First-principles data

With DFT-r2SCAN, we obtain for AlIn3PAs3 in Amm2 (remark: doubtful: it includes the strain energy of another functional's geometry) an alloy formation enthalpy from the Amm2 parent compounds In4PAs3 and Al4PAs3 of 10.43 meV/atom. With SevenNet-0 (machine-learned potential), we obtain for a neutral N interstitial in δ′-NbN in P63/mmc (36-atom cell, Nb-rich) a formation energy of 3.91 eV. With PET-MAD-S 1.6 (machine-learned potential), we obtain for a neutral Ti-on-Si antisite in C54 TiSi2 in Fddd (36-atom cell, Si-rich) a formation energy of 2.19 eV. Calculations on the point defect Ga_Si (site 1 of 3) in Pt2Ni6GeSi3 in Pm (1 in 6) with PET-OMAD-S (machine-learned potential) yield a substitution energy E_sub of 0.25 eV. With PET-OMat-S (machine-learned potential), we obtain for the (11-20) facet of titanium chromium carbide TiCrC2 in R-3m (5.9 Å film) a surface energy of 2.47 J/m^2. Calculations on Sb substituting for Sn in TiSnS2Se2 in P2/m (1 in 4) with PBE+D3(BJ) yield a cell parameter a of 5.761 Å, a unit-cell edge length b of 3.575 Å, a unit-cell parameter c of 6.405 Å, a ⟨d_NN⟩ (dopant site, 6-fold coordination) of 2.653 Å and a change in cell volume per atom of 0.153 %. With optB88-vdW, we obtain for Pb2SnSeTe2 in P-3m1 (remark: doubtful: it includes the strain energy of another functional's geometry) a formation energy of -0.45 eV atom⁻¹. With DFT-PBE, we obtain for the point defect N_C^0 (site 1 of 2) in Ti4C3N in R-3m (32-atom cell) an average displacement of first-nearest-neighbor atoms away from the defect site of 0.004 Å and a maximum change in position of a host atom of 0.022 Å.